## O vacancy with added H near the interface of amorphous Al2O3 on β-Ga2O3(-201), 1.1 Å into the β-Ga2O3 from interface 1
HSE06 results
remark: one site in one model; not checked against measurements
binding energy (positive if bound) relative to interstitial H 4.3 Å into the β-Ga2O3 (Fermi level at the CBM of β-Ga2O3): 0.22 eV